When single Ca atom on suspended monolayer h-BN with a six-atom nanopore (one ring missing), 6 rim atoms each saturated by one H is calculated with HSE06+rVV10 on r²SCAN+rVV10 geometries (remark: the same calculation in r2SCAN+rVV10 missed its lab check), the binding energy (at its deepest site, against the free atom, positive if bound) is 0.19 eV, the energy relative to the free atom (at the transition state for passing through) is 1.66 eV, the energy relative to an adatom on the pristine sheet (at its deepest site) is 0.03 eV and the energy relative to an adatom on the pristine sheet (at the transition state for passing through) is 1.88 eV.

We ran RPBE on r²SCAN+rVV10 geometries on Ag adatom on free-standing graphene with a F-passivated six-atom pore (one ring missing), one F on each of the 6 rim atoms (remark: the same calculation in r2SCAN+rVV10 missed its lab check) and found that its binding energy (at its deepest site, against the free atom, positive if bound) is -0.25 eV, its energy relative to the free atom (at the transition state for passing through) is 2.57 eV, its energy relative to an adatom on the pristine sheet (at its deepest site) is 0.01 eV and its energy relative to an adatom on the pristine sheet (at the transition state for passing through) is 2.33 eV.

We ran RPBE on rescaled r²SCAN geometries on the interstitial-interstitial H–N complex in cubic Mo (molybdenum) [Im-3m] (3.03 Å pair in a 108-site cell, first shells of 4 Mo for H and 6 Mo for N, 1 host atom common to both) (remark: not checked against measurements; the interaction reaches far, so further shells and periodic images may matter) and found that its binding energy (positive if they attract) is -0.086 eV.

When one Co atom on free-standing graphene with a six-atom hole (one ring) is calculated with HSE06+rVV10 on r²SCAN+rVV10 geometries (remark: the same calculation in r2SCAN+rVV10 missed its lab check), the binding energy (at its deepest site, against the free atom, positive if bound) is 5.54 eV and the energy relative to an adatom on the pristine sheet (at its deepest site) is -5.27 eV.

We ran RPBE on r²SCAN+rVV10 geometries on Ni on free-standing divacancy graphene (remark: the same calculation in r2SCAN+rVV10 missed its lab check) and found that its binding energy (at its deepest site, against the free atom, positive if bound) is 4.96 eV and its energy relative to an adatom on the pristine sheet (at its deepest site) is -4.21 eV.

We ran RPBE on rescaled r²SCAN geometries on a pair of substitutional titanium atoms on the Al sublattice of cubic NiAl (nickel monoaluminide) [Pm-3m] (CsCl type structure, 108-site supercell, 4.99 Å apart, on lattice sites 4.96 Å apart, sharing 1 host neighbour) (remark: not checked against measurements) and found that its binding energy (positive if they attract) is -0.070 eV.

When single Sr atom on freestanding pristine monolayer 1T-HfSe2 is calculated with HSE06+rVV10 on r²SCAN+rVV10 geometries (remark: the same calculation in r2SCAN+rVV10 missed its lab check; may not be converged), the binding energy (at its deepest site, against the free atom, positive if bound) is 3.17 eV and the energy relative to the free atom (at the transition state for passing through) is 2.17 eV.

When one Cs atom on free-standing monolayer 1H-WS2 with two neighbouring empty S columns is calculated with HSE06+rVV10 on r²SCAN+rVV10 geometries (remark: the same calculation in r2SCAN+rVV10 missed its lab check), the binding energy (at its deepest site, against the free atom, positive if bound) is 3.38 eV, the energy relative to the free atom (at the transition state for passing through) is 3.19 eV, the energy relative to an adatom on the pristine sheet (at its deepest site) is -1.74 eV and the energy relative to an adatom on the pristine sheet (at the transition state for passing through) is 4.83 eV.

When the F-N complex (off-center substitutional F at the Al site, interstitial N) in cubic Al (aluminium) [Fm-3m] (108-site supercell, F–N distance 2.46 Å, 2 shared host neighbors, F coordinated by 3 Al and N by 4 Al) is calculated with RPBE on rescaled r²SCAN geometries (remark: not checked against measurements; takes r2SCAN's k-mesh correction, which is too large for this functional; may include binding to the vacancy beside F; the interaction reaches far, so further shells and periodic images may matter), the binding energy (positive if they attract) is 0.253 eV.

We ran r²SCAN+rVV10 on Nb single atom on defective free-standing 1H-MoS2 monolayer with one missing Mo atom (remark: this method missed its lab check) and found that its binding energy (at its deepest site, against the free atom, positive if bound) is 14.70 eV, its energy relative to bulk Nb (at its deepest site) is -7.94 eV and its energy relative to an adatom on the pristine sheet (at its deepest site) is -12.04 eV.

When one platinum atom on an unsupported, defect-free monolayer of GaS is calculated with HSE06+rVV10 on r²SCAN+rVV10 geometries (remark: the same calculation in r2SCAN+rVV10 missed its lab check), the binding energy (at its deepest site, against the free atom, positive if bound) is 5.06 eV and the energy relative to the free atom (at the transition state for passing through) is -2.38 eV.

We ran RPBE on r²SCAN+rVV10 geometries on lone Sr atom on a substrate-free h-BN monolayer having a single vacancy at an B site (remark: the same calculation in r2SCAN+rVV10 missed its lab check) and found that its binding energy (at its deepest site, against the free atom, positive if bound) is 6.22 eV, its energy relative to the free atom (at the transition state for passing through) is -1.79 eV, its energy relative to an adatom on the pristine sheet (at its deepest site) is -6.35 eV and its energy relative to an adatom on the pristine sheet (at the transition state for passing through) is -1.92 eV.

We ran rev-vdW-DF2 on r²SCAN+rVV10 geometries on lone Pd atom on a substrate-free pristine 1H-MoSe2 single layer (remark: the same calculation in r2SCAN+rVV10 missed its lab check) and found that its binding energy (at its deepest site, against the free atom, positive if bound) is 2.17 eV and its energy relative to the free atom (at the transition state for passing through) is 1.14 eV.

When Au single atom + V_Se(top) in free-standing 1H-WSe2 monolayer is calculated with HSE06+rVV10 on r²SCAN+rVV10 geometries (remark: the same calculation in r2SCAN+rVV10 missed its lab check), the binding energy (at its deepest site, against the free atom, positive if bound) is 3.17 eV, the energy relative to the free atom (at the transition state for passing through) is 2.73 eV, the energy relative to an adatom on the pristine sheet (at its deepest site) is -2.36 eV and the energy relative to an adatom on the pristine sheet (at the transition state for passing through) is 3.53 eV.

We ran PBEsol on rescaled r²SCAN geometries on an interstitial carbon atom paired with a substitutional sulfur atom on the copper site in cubic Cu (copper) [Fm-3m] (supercell: 108 sites, separation: 3.43 Å, shared host neighbors: none, Cu neighbors of C: 6) (remark: not checked against measurements) and found that its binding energy (positive if they attract) is 0.065 eV.

When single Cu atom on freestanding pristine monolayer 1T-ZrS2 is calculated with RPBE on r²SCAN+rVV10 geometries (remark: the same calculation in r2SCAN+rVV10 missed its lab check), the binding energy (at its deepest site, against the free atom, positive if bound) is 2.33 eV.

We ran rev-vdW-DF2 on r²SCAN+rVV10 geometries on one Fe atom on free-standing monolayer 1H-WS2 with a vacancy of one W and all its six S neighbours (remark: the same calculation in r2SCAN+rVV10 missed its lab check; the empty opening is metastable) and found that its binding energy (at its deepest site, against the free atom, positive if bound) is 6.27 eV and its energy relative to an adatom on the pristine sheet (at its deepest site) is -4.32 eV.

When Zr adatom on a free-standing 1H-MoSe2 monolayer with a V_Se2 column vacancy (top and bottom Se of the same column missing) is calculated with rev-vdW-DF2 on r²SCAN+rVV10 geometries (remark: the same calculation in r2SCAN+rVV10 missed its lab check), the binding energy (at its deepest site, against the free atom, positive if bound) is 6.31 eV, the energy relative to the free atom (at the transition state for passing through) is -4.01 eV, the energy relative to an adatom on the pristine sheet (at its deepest site) is -3.73 eV and the energy relative to an adatom on the pristine sheet (at the transition state for passing through) is -1.43 eV.

When Li single atom on defective free-standing 1H-MoS2 monolayer with one missing Mo atom is calculated with r²SCAN+rVV10 (remark: this method missed its lab check), the binding energy (at its deepest site, against the free atom, positive if bound) is 4.50 eV, the energy relative to the free atom (at the transition state for passing through) is -3.83 eV, the energy relative to bulk Li (at its deepest site) is -2.88 eV, the energy relative to bulk Li (at the transition state for passing through) is -2.21 eV, the energy relative to an adatom on the pristine sheet (at its deepest site) is -2.59 eV and the energy relative to an adatom on the pristine sheet (at the transition state for passing through) is -1.92 eV.

When one In atom on suspended single-layer 1H-MoSe2 with one O substituting for Se on the upper side is calculated with RPBE on r²SCAN+rVV10 geometries (remark: the same calculation in r2SCAN+rVV10 missed its lab check), the binding energy (at its deepest site, against the free atom, positive if bound) is 0.82 eV, the energy relative to the free atom (at the transition state for passing through) is 4.60 eV, the energy relative to an adatom on the pristine sheet (at its deepest site) is -0.34 eV and the energy relative to an adatom on the pristine sheet (at the transition state for passing through) is 5.08 eV.

We ran HSE06+rVV10 on r²SCAN+rVV10 geometries on Li on free-standing divacancy graphene (remark: the same calculation in r2SCAN+rVV10 missed its lab check) and found that its binding energy (at its deepest site, against the free atom, positive if bound) is 2.39 eV, its energy relative to the free atom (at the transition state for passing through) is -0.99 eV, its energy relative to an adatom on the pristine sheet (at its deepest site) is -1.07 eV and its energy relative to an adatom on the pristine sheet (at the transition state for passing through) is 0.34 eV.

When lone Mg atom on a substrate-free h-BN monolayer having a single vacancy at an N site is calculated with RPBE on r²SCAN+rVV10 geometries (remark: the same calculation in r2SCAN+rVV10 missed its lab check), the binding energy (at its deepest site, against the free atom, positive if bound) is 0.33 eV, the energy relative to the free atom (at the transition state for passing through) is 3.15 eV, the energy relative to an adatom on the pristine sheet (at its deepest site) is -0.38 eV and the energy relative to an adatom on the pristine sheet (at the transition state for passing through) is 3.10 eV.

We ran rev-vdW-DF2 on r²SCAN+rVV10 geometries on one In atom on suspended graphene with a V2 defect whose 4 dangling-bond atoms are exchanged alternately for N and O (remark: the same calculation in r2SCAN+rVV10 missed its lab check) and found that its binding energy (at its deepest site, against the free atom, positive if bound) is 2.42 eV, its energy relative to the free atom (at the transition state for passing through) is -0.13 eV, its energy relative to an adatom on the pristine sheet (at its deepest site) is -1.48 eV and its energy relative to an adatom on the pristine sheet (at the transition state for passing through) is 0.81 eV.

When one Cr atom on free-standing monolayer 1H-WS2 with two neighbouring empty S columns is calculated with rev-vdW-DF2 on r²SCAN+rVV10 geometries (remark: the same calculation in r2SCAN+rVV10 missed its lab check), the binding energy (at its deepest site, against the free atom, positive if bound) is 2.88 eV and the energy relative to an adatom on the pristine sheet (at its deepest site) is -1.80 eV.

When Cr single atom on defective free-standing 1H-TaS2 monolayer with one missing Ta atom is calculated with rev-vdW-DF2 (remark: the same calculation in r2SCAN+rVV10 missed its lab check), the binding energy (at its deepest site, against the free atom, positive if bound) is 8.53 eV, the energy relative to bulk Cr (at its deepest site) is -4.19 eV and the energy relative to an adatom on the pristine sheet (at its deepest site) is -4.90 eV.

When Ru single atom on defective free-standing 1H-WS2 monolayer with one missing W atom is calculated with RPBE on r²SCAN+rVV10 geometries (remark: the same calculation in r2SCAN+rVV10 missed its lab check), the binding energy (at its deepest site, against the free atom, positive if bound) is 9.29 eV, the energy relative to the free atom (at the transition state for passing through) is -4.51 eV, the energy relative to an adatom on the pristine sheet (at its deepest site) is -7.36 eV and the energy relative to an adatom on the pristine sheet (at the transition state for passing through) is -2.58 eV.

We ran HSE06+rVV10 on r²SCAN+rVV10 geometries on lone niobium adatom on suspended monolayer graphene with a subnanometre pore of one missing C6 ring, its 6 rim atoms replaced by oxygen (remark: the same calculation in r2SCAN+rVV10 missed its lab check) and found that its binding energy (at its deepest site, against the free atom, positive if bound) is 1.55 eV and its energy relative to an adatom on the pristine sheet (at its deepest site) is -0.35 eV.

We ran r²SCAN+rVV10 on Zn adatom on a free-standing 1T-ZrS2 monolayer with a nearest-neighbour S divacancy across the layer, one vacancy in the top and one in the bottom face (remark: this method missed its lab check; the empty opening is metastable) and found that its binding energy (at its deepest site, against the free atom, positive if bound) is 1.17 eV, its energy relative to the free atom (at the transition state for passing through) is -0.27 eV, its energy relative to bulk Zn (at its deepest site) is 0.52 eV, its energy relative to bulk Zn (at the transition state for passing through) is 1.42 eV, its energy relative to an adatom on the pristine sheet (at its deepest site) is -0.84 eV and its energy relative to an adatom on the pristine sheet (at the transition state for passing through) is 0.06 eV.

When one Ni atom on free-standing monolayer 1H-MoS2 with two S vacancies, one in each face and as close as they can be, at 4% biaxial tension is calculated with RPBE on r²SCAN+rVV10 geometries (remark: the same calculation in r2SCAN+rVV10 missed its lab check), the binding energy (at its deepest site, against the free atom, positive if bound) is 3.70 eV, the energy relative to the free atom (at the transition state for passing through) is -3.02 eV, the energy relative to an adatom on the pristine sheet (at its deepest site) is -0.88 eV and the energy relative to an adatom on the pristine sheet (at the transition state for passing through) is -0.21 eV.

We ran r²SCAN+rVV10 on one hafnium atom on an unsupported, defect-free monolayer of GaS (remark: this method missed its lab check; may not be converged; a lower state that displaces an atom of the sheet isn't counted) and found that its binding energy (at its deepest site, against the free atom, positive if bound) is 2.78 eV and its energy relative to bulk Hf (at its deepest site) is 3.91 eV.

We ran RPBE on r²SCAN+rVV10 geometries on single Ir atom on freestanding 1H-WS2 monolayer with two adjacent S column vacancies (four S atoms missing) (remark: the same calculation in r2SCAN+rVV10 missed its lab check) and found that its binding energy (at its deepest site, against the free atom, positive if bound) is 4.72 eV, its energy relative to the free atom (at the transition state for passing through) is -3.08 eV, its energy relative to an adatom on the pristine sheet (at its deepest site) is -2.66 eV and its energy relative to an adatom on the pristine sheet (at the transition state for passing through) is -1.02 eV.

When one Cr atom on free-standing monolayer 1H-MoS2 with two S vacancies, one in each face and as close as they can be is calculated with r²SCAN+rVV10 (remark: this method missed its lab check), the binding energy (at its deepest site, against the free atom, positive if bound) is 2.67 eV, the energy relative to bulk Cr (at its deepest site) is 1.08 eV and the energy relative to an adatom on the pristine sheet (at its deepest site) is -1.30 eV.